DFT results

interstitial O near the a-SiO₂/a-InGaZnO₄ interface (1.2 Å into the amorphous InGaZnO4 from interface 1, bonded to 1 In + 1 O at charge +2, bonded to 2 Ga + 1 In at charge -2) was studied in r2SCAN meta-GGA (remark: one site in one model; the glass itself may hold the carrier; the defect moves or rebonds away from this site; not converged with the cell's size; the same calculation in HSE06 missed its lab check), where its (0/-2) charge transition level above the a-InGaZnO₄ VBM equals 1.01 eV.
Within r2SCAN meta-GGA, N on O's site near the interface of amorphous Al2O3 on amorphous InGaZnO4 (0.6 Å into the amorphous InGaZnO4 from interface 2) (remark: one site in one model; one charge is only metastable; the glass itself may hold the carrier; includes a wider rearrangement of the stack; an unsure charge correction; the same calculation in HSE06 missed its lab check) is found to have a (+2/+1) charge transition level above the a-InGaZnO₄ VBM of -0.27 eV.